{"compound": "clean (100) surface of TiN", "system": "reaction Si2Cl6 → SiCl3* + SiCl3* at a full inhibitor layer of butanethiol (bound by BuSH → C4H9S* + ½ H2; 5.6 per nm²), supercell area 1.78 nm², p_gas = 10 Pa", "method": "transition-state theory on optB88-vdW//r²SCAN+rVV10", "remark": "not checked against measurements; from a constrained structure, not a true saddle; the final products' energy is unknown; the inhibitors move aside, over an unknown barrier; the reference layer relaxed to a lower form; with estimated vibrations", "log10 of the net rate per site in s⁻¹ at 250 °C, ignoring competing reactions": -57.7, "log10 of the net rate per site in s⁻¹ at 400 °C, ignoring competing reactions": -45.2, "log10 of the net rate per site in s⁻¹ at 550 °C, ignoring competing reactions": -37.2}
{"compound": "Ta(110) (clean surface)", "system": "reaction MoF6 → MoF4* + F* + F*, supercell area 1.23 nm², p_gas = 10 Pa", "method": "transition-state theory on r²SCAN+rVV10", "remark": "this method missed its lab check on sticking probabilities; a structure isn't fully relaxed; an upper limit; no saddle was found; other bonds change too; the adsorbed molecule has a nearly broken bond", "log10 of the net rate per site in s⁻¹ at 150 °C, ignoring competing reactions": 4.2, "log10 of the net rate per site in s⁻¹ at 250 °C, ignoring competing reactions": 4.2, "log10 of the net rate per site in s⁻¹ at 350 °C, ignoring competing reactions": 4.2, "log10 of the net rate per site in s⁻¹ at 450 °C, ignoring competing reactions": 4.1}
{"compound": "Cu(111) (clean surface)", "system": "reaction RuO4 → RuO3* + O* at a full inhibitor layer of butyl(dimethylamino)dimethylsilane (bound by SiMe2(nBu)(NMe2) → SiC8H20N* + ½ H2; 1.3 per nm²), less one molecule per cell,, supercell area 1.48 nm², p_gas = 10 Pa", "method": "transition-state theory on rev-vdW-DF2//r²SCAN+rVV10", "remark": "not checked against measurements; the product can fall back, so it assumes a further step that takes 1 s; with estimated vibrations", "log10 of the net rate per site in s⁻¹ at 150 °C, ignoring competing reactions": -4.5, "log10 of the net rate per site in s⁻¹ at 250 °C, ignoring competing reactions": -3.5, "log10 of the net rate per site in s⁻¹ at 350 °C, ignoring competing reactions": -2.8}
{"compound": "amorphous HfO2 with 6.7 OH per nm²", "system": "reaction C6H4N3* + H* → benzotriazole at a full inhibitor layer of benzotriazole (bound by benzotriazole + OH* → C6H4N3* + H2O; 4.2 per nm²), 1.19 nm² cell", "method": "transition-state theory on r²SCAN+rVV10", "remark": "this method missed its lab check on layers' densities and losses; one patch of a glass that a learned potential made", "Arrhenius activation energy for the forward reaction (250 °C) [eV]": 0.31, "logarithmic forward prefactor log10(νf/s⁻¹) at 250 °C": 12.4, "log10 k_fwd (k_fwd in s⁻¹) at 250 °C": 9.4, "log10 of the reverse rate constant in s⁻¹ at 250 °C": 11.6, "Arrhenius activation energy for product desorption into the gas phase at 250 °C [eV]": 0.92, "log10(A_des / s⁻¹) for the gaseous product at 250 °C": 17.4}
{"compound": "Mo native oxide, modeled as a-MoO₃ with 4.1 OH/nm²", "system": "reaction O-H* + MoO2Cl2 → O-MoO2Cl* + HCl at a full inhibitor layer of pyridine (bound by pyridine → C5H4N* + H*; 2.0 per nm²), less one molecule per cell,, lateral cell area: 1.46 nm²", "method": "r²SCAN+rVV10", "remark": "not checked against measurements; a lower path may exist; from a constrained structure, not a true saddle; its electronic state is in doubt; one patch of a glass that a learned potential made; the constraint may raise the top", "activation energy Ea referenced to the adsorbed state [eV]": 1.14}
{"compound": "amorphous SiO₂ with 4.1 OH per 100 Å² of surface", "system": "reaction C2H6ClSi* + H2 → C2H7ClSi + H* at a full inhibitor layer of dichlorodimethylsilane (bound by SiMe2Cl2 + H* → SiC2H6Cl* + HCl; 2.8 per nm²), lateral cell area: 1.45 nm²", "method": "r²SCAN+rVV10", "remark": "one patch of a glass that a learned potential made; the slab has a lower form", "dTS(Si–H) of the bond formed in the reaction [Å]": 1.65, "dTS(H–O) of the bond formed in the reaction [Å]": 1.23, "H-H separation in the transition state, bond broken in the reaction [Å]": 1.00, "Si–O separation at the saddle point for the bond that breaks [Å]": 1.93, "TS imaginary frequency (lower bound) [cm-1]": 1166, "zero-point energy of the transition state less that of the separated reactants [eV]": 0.13}
{"compound": "Co(0001) (clean surface)", "system": "H2O adsorbed on a full inhibitor layer of acetylacetone (enol) (bound by Hacac → C5H7O2* + ½ H2; 2.7 per nm²), lateral cell area: 1.47 nm²", "method": "optB88-vdW//r²SCAN+rVV10", "remark": "r2SCAN+rVV10 missed its lab check on layers' densities and losses", "adsorption energy for molecular (undissociated) adsorption, negative if favourable [eV]": -0.35}
{"compound": "bare Ru(0001)", "system": "reaction [C4H10O3Si]H* + Hf(NMe2)4 → [C4H10O3Si]Hf(NMe2)3* + HNMe2 (Hf(NMe2)4 = tetrakis(dimethylamido)hafnium) at a full inhibitor layer of butyltrihydroxysilane (bound by Si(nBu)(OH)3 → SiC4H11O3* + ½ H2; 5.1 per nm²), less one molecule per cell,, 1.57 nm² cell", "method": "optB88-vdW//r²SCAN+rVV10", "remark": "not checked against measurements; the reference layer relaxed to a lower form", "apparent activation energy relative to the separated reactants [eV]": -0.05, "activation energy Ea referenced to the adsorbed state [eV]": 0.79}
{"compound": "Rh(111) (clean surface)", "system": "reaction C5H14NSi* → CH2* + C4H12NSi* at a full inhibitor layer of (dimethylamino)trimethylsilane (bound by SiMe3(NMe2) → SiC5H14N* + ½ H2; 2.0 per nm²), lateral cell area: 0.99 nm²", "method": "optB88-vdW//r²SCAN+rVV10", "remark": "r2SCAN+rVV10 missed its lab check on layers' densities and losses; its electronic state is in doubt; r2SCAN+rVV10's magnetism here may be an artefact; the products may lie far above their lowest places", "reaction energy with products adsorbed [eV]": -0.25}
{"compound": "W(110) (clean surface)", "system": "MoO2Br2 adsorbed on a full inhibitor layer of butanethiol (bound by BuSH → C4H9S* + ½ H2; 6.1 per nm²), supercell area 1.48 nm², p_gas = 10 Pa", "method": "transition-state theory on rev-vdW-DF2//r²SCAN+rVV10", "remark": "not checked against measurements; the adsorbed precursor is ionized, so this holds only at about one per cell; with estimated vibrations", "lg θeq for molecular adsorption at 400 °C, with no reactions considered": -8.9}
{"compound": "bare c-TaN(100) (distorted)", "system": "butanethiol adsorbed, lateral cell area: 1.54 nm²", "method": "optB88-vdW//r²SCAN+rVV10", "remark": "not checked against measurements; a structure isn't fully relaxed; its electronic state is in doubt; the ideal slab's distortion is peculiar to this cell", "adsorption energy for molecular (undissociated) adsorption, negative if favourable [eV]": -1.32}
{"compound": "Pt(111) (clean surface)", "system": "tetraisopropoxohafnium adsorbed, lateral cell area: 1.67 nm²", "method": "transition-state theory on optB88-vdW//r²SCAN+rVV10", "remark": "not checked against measurements; its electronic state is in doubt", "Arrhenius activation energy of molecular desorption at 250 °C [eV]": 2.58, "decadic logarithm of the molecular desorption rate constant in s⁻¹ at 150 °C": -9.1, "decadic logarithm of the molecular desorption rate constant in s⁻¹ at 250 °C": -3.2, "decadic logarithm of the molecular desorption rate constant in s⁻¹ at 350 °C": 0.8, "decadic logarithm of the molecular desorption rate constant in s⁻¹ at 450 °C": 3.7}
{"compound": "Cu2O(100) with 5.6 bridging OH per nm² (a model of copper's native oxide)", "system": "reaction Ru(cymene)(chd) → C16H21Ru* + H* (by C-H scission, and then H2O leaves to the gas, taking the surface's OH with it; Ru(cymene)(chd) = (1,3-cyclohexadiene)(p-cymene)ruthenium), 1.43 nm² cell", "method": "HSE06-D3(BJ)//r²SCAN+rVV10", "remark": "r2SCAN+rVV10 missed its lab check on barriers; a lower path may exist", "apparent activation energy relative to the separated reactants [eV]": 0.29}
{"compound": "chlorine-passivated Si₀.₅Ge₀.₅(100)-(2×1) surface with a single Cl on every dimer atom", "system": "reaction Cl* + Si3H8 → SiH3* + SiH2(SiH3)Cl, supercell area 1.22 nm², p_gas = 10 Pa", "method": "transition-state theory on ωB97M-V//r²SCAN+rVV10", "remark": "r2SCAN+rVV10 missed its lab check on sticking probabilities; a lower path may exist; one random arrangement of the alloy; with estimated vibrations", "log10 of the rate constant from the adsorbed state in s⁻¹ at 250 °C": -8.3}
{"compound": "amorphous Al₂O₃ with 7.2 OH per 100 Å² of surface", "system": "bis(acetylacetonato)dioxomolybdenum adsorbed on a full inhibitor layer of bis(dimethylamino)dimethylsilane (bound by SiMe2(NMe2)2 + H* → SiC4H12N* + C2H7N; 1.8 per nm²), less one molecule per cell,, supercell area 1.11 nm², p_gas = 10 Pa", "method": "transition-state theory on HSE06-D3(BJ)//r²SCAN+rVV10", "remark": "not checked against measurements; crowded by its periodic images; one patch of a glass that a learned potential made; the slab has a lower form; with estimated vibrations", "lg θeq for molecular adsorption at 250 °C, with no reactions considered": 0.0}
{"compound": "hydroxylated h-La₂O₃(0001) with 10.0 OH nm⁻²", "system": "tetrakis(dimethylamido)hafnium adsorbed on a full inhibitor layer of aniline (bound by aniline + OH* → C6H6N* + H2O; 3.3 per nm²), less one molecule per cell,, lateral cell area: 1.20 nm²", "method": "transition-state theory on rev-vdW-DF2//r²SCAN+rVV10", "remark": "not checked against measurements; the slab has a lower form; the surface has many forms, and lower ones may exist; with estimated vibrations", "Arrhenius activation energy of molecular desorption at 250 °C [eV]": 0.67, "decadic logarithm of the molecular desorption rate constant in s⁻¹ at 150 °C": 11.1, "decadic logarithm of the molecular desorption rate constant in s⁻¹ at 250 °C": 12.6}
{"compound": "hydroxylated wurtzite ZnO(0001), with 5.6 bridging OH per nm²", "system": "reaction MoCl5 → MoCl3* + Cl* + Cl* (in which further bonds part too), 1.08 nm² cell, gas at 10 Pa", "method": "transition-state theory on HSE06-D3(BJ)//r²SCAN+rVV10", "remark": "r2SCAN+rVV10 missed its lab check on sticking probabilities; a lower path may exist; other bonds change too; the polar slab has an unscreened field", "log10 of the reverse rate constant in s⁻¹ at 250 °C": -3.0, "base-10 logarithm of the reactive sticking coefficient, 250 °C": 0.0}
{"compound": "Si(100)-(2×1), with one NH2 and one H on each dimer, and every NH2 on the same side of the row", "system": "bis(cyclopentadienyl)ruthenium adsorbed, 1.18 nm² cell", "method": "r²SCAN+rVV10", "Δμ per cell on adsorption (positive for positive end outward) [e Å]": 0.33, "ZPVE contribution to the adsorption energy [eV]": 0.03, "adsorption entropy from harmonic vibrational frequencies at 250 °C and 1 bar [J/(mol K)]": -163}
{"compound": "Ge(100)-2×1:H, with a single H on every dimer atom", "system": "reaction Ge-H* + PH2(tBu) → Ge-tBu* + PH3 (PH2(tBu) = (tert-butyl)phosphine), lateral cell area: 1.28 nm²", "method": "rev-vdW-DF2//r²SCAN+rVV10", "remark": "not checked against measurements", "reaction energy from the separated reactants to the separated products [eV]": -0.31}
{"compound": "a-Si₃N₄ with 4.3 NH₂/nm² and 4.3 NH/nm²", "system": "reaction N-H* + MoO2Cl2 → N-MoO2Cl* + HCl at a full inhibitor layer of octylphosphonic acid (bound by OctPO3H2 + NH2* → PC8H18O3* + NH3; 4.3 per nm²), supercell area 1.16 nm², p_gas = 10 Pa", "method": "transition-state theory on rev-vdW-DF2//r²SCAN+rVV10", "remark": "not checked against measurements; from a constrained structure, not a true saddle; its edge-sharing tetrahedra may be unusually reactive; one patch of a glass that a learned potential made; other bonds change too; the slab has a lower form; the true top may be higher; with estimated vibrations", "log10 of the net rate per site in s⁻¹ at 250 °C, ignoring competing reactions": -17.0, "log10 of the net rate per site in s⁻¹ at 400 °C, ignoring competing reactions": -13.3, "log10 of the net rate per site in s⁻¹ at 550 °C, ignoring competing reactions": -10.9}
{"compound": "bare C54-TiSi2(001)", "system": "reaction Hf(MeCp)2Me2 → C14H19Hf* + H* (by C-H scission; Hf(MeCp)2Me2 = dimethylbis(methylcyclopentadienyl)hafnium), 1.57 nm² cell, gas at 10 Pa", "method": "transition-state theory on r²SCAN+rVV10", "remark": "this method missed its lab check on sticking probabilities; other bonds change too; the slab has a lower form", "log10 of the reverse rate constant in s⁻¹ at 250 °C": 12.5}
{"compound": "disordered RuO2 layer on Ru(0001), with 3.8 OH per nm² (a model of ruthenium's native oxide)", "system": "reaction Ti(NMe2)4 → Ti(NMe2)3* + NMe2* (Ti(NMe2)4 = tetrakis(dimethylamido)titanium), 1.57 nm² cell, gas at 10 Pa", "method": "transition-state theory on r²SCAN+rVV10", "remark": "this method missed its lab check on sticking probabilities; includes a change of the surface's moments; includes a rearrangement of the surface; one patch of a glass that a learned potential made; other bonds change too; the product can fall back, so it assumes a further step that takes 1 s; with estimated vibrations", "log10 of the net rate per site in s⁻¹ at 150 °C, ignoring competing reactions": -8.5, "log10 of the net rate per site in s⁻¹ at 250 °C, ignoring competing reactions": -7.0, "log10 of the net rate per site in s⁻¹ at 350 °C, ignoring competing reactions": -6.0, "log10 of the net rate per site in s⁻¹ at 450 °C, ignoring competing reactions": -5.3}
{"compound": "wurtzite CoO(0001) with 5.7 bridging OH per nm² (a model of cobalt's native oxide), carrying the product of O-H* + RuCpEt(CO)2 → O-RuEt(CO)2* + CpH", "system": "reaction RuEt(CO)2* + H2 → RuH(CO)2* + C2H6, lateral cell area: 1.40 nm²", "method": "r²SCAN+rVV10", "dTS(H–C) of the bond formed in the reaction [Å]": 1.67, "dTS(Ru–H) of the bond formed in the reaction [Å]": 1.66, "H-H separation in the transition state, bond broken in the reaction [Å]": 1.10, "Ru–C separation at the saddle point for the bond that breaks [Å]": 2.26, "TS imaginary frequency (lower bound) [cm-1]": 915, "zero-point energy of the transition state less that of the separated reactants [eV]": 0.11}
{"compound": "bare NiSi(010), in the setting Pnma, whose b is the shortest axis versus amorphous SiO2 with 4.1 OH per nm²", "system": "initial uptake of Mo(CO)6 with no inhibitor, P_prec = 10 Pa", "method": "transition-state theory on r²SCAN+rVV10 (no better than guessing on published processes)", "remark": "this method missed its lab check on sticking probabilities; first steps on ideal surfaces, not a film's selectivity; one patch of a glass that a learned potential made; the slab has a lower form; this approach missed its lab check on selectivity", "log₁₀ of the uptake-rate ratio of NiSi(010) to SiO₂ at 250 °C": 6.4, "log₁₀ of the uptake-rate ratio of NiSi(010) to SiO₂ at 350 °C": 5.3}